## F6 Mn1 Ni1 Zn1 (space group P$\bar{3}$1c, No. 163)
r2SCAN+U shifted to the HSE06 gap results
direct absorption edge (α = 1 μm⁻¹): 5.38 eV
theoretical excess of the optical onset over the energy gap: 0.64 eV
direct absorption edge (α = 10 μm⁻¹): 5.45 eV
direct absorption coefficient at 589 nm: 0.00 per μm
limiting efficiency of a 0.5-micrometre-thick solar cell based on the direct absorption spectrum: 0.0 %

## Hf1 O6 Pt2 (space group P$\bar{3}$1m, No. 162)
r2SCAN meta-GGA results
K$_0$: 230 GPa

## Ag2 Ge4 La3 Pt2 (space group Immm, No. 71)
r2SCAN meta-GGA results
Ag 4d electron count per atom (filled states): 9.7
silver 4d band centre (filled states only, Fermi level at zero): -5.00 eV
Ge 4s electron count per atom (filled states): 1.4
germanium 4s band centre (filled states only, Fermi level at zero): -8.65 eV
Ge 4p electron count per atom (filled states): 3.0
germanium 4p band centre (filled states only, Fermi level at zero): -2.64 eV

## cubic perovskite cesium calcium chloride
r2SCAN+rVV10 shifted to the HSE06 gap results
direct absorption edge (α = 10 μm⁻¹): 7.34 eV
direct absorption coefficient at 589 nm: 0.00 per μm
limiting efficiency of a 0.5-micrometre-thick solar cell based on the direct absorption spectrum: 0.0 %

## B1 Cs1 O3 Rb2 (space group Pmmn, No. 59)
r2SCAN meta-GGA results
enthalpy of formation: -2.03 eV atom⁻¹

## F8 Pt1 Rb2 (space group C2/m, No. 12)
r2SCAN shifted to the HSE06 gap results
refractive index n$_b$ at 589 nm: 1.53
RI at 589 nm (vibration direction 12° from a): 1.69
refractive index n for 589 nm light polarised at 35° to the c axis: 1.77

## C16H16CaO5S (space group Cmc21)
HSE06 hybrid DFT results
theoretical lowest direct bandgap: 5.01 eV
theoretical band gap including spin-orbit coupling: 4.96 eV

## Ba1 La1 Te2 (space group R$\bar{3}$m, No. 166)
r2SCAN+rVV10 results
shear modulus μ: 23.9 GPa
elastic modulus: 60.9 GPa
Poisson's ratio: 0.28
D$_{calc}$: 5.86 g/cm³
K: 45.1 GPa
elastic anisotropy index Aᵁ: 2.8

## Ge1 Mn3 S7 (space group P1, No. 1)
r2SCAN+rVV10 results
mean atoms-in-molecules (AIM) charge on Mn: 1.29 e
mean atoms-in-molecules (AIM) charge on Ge: 1.38 e
mean atoms-in-molecules (AIM) charge on S: -0.75 e

## Pd6GeAs2 (space group P-62m)
r2SCAN meta-GGA results
K$_0$: 160 GPa

## Nb1 Ta4 W3 (space group Pmmm, No. 47)
r2SCAN meta-GGA results
theoretical band gap including spin-orbit coupling: 0.00 eV

## Co1 Fe6 Rh1 (space group Cmmm, No. 65)
r2SCAN meta-GGA results
Im ε$_{inter}$ at ħω = 3 eV: 17
Im ε$_{inter}$ at ħω = 5 eV: 6.4